Computed values

Task: estimate the DFT (PBEsol) result for the (110) Ti₂CrIr surface (Fm3̄m) (thickness t = 4.3 Å).
Answer: magnetic moment 0.56 μB per atom

Q: What does HISS give for the (101) surface of Cr2CoB2 (P4/mbm) (9.1 Å film)?
A: The magnetic moment is 1.25 μB per atom.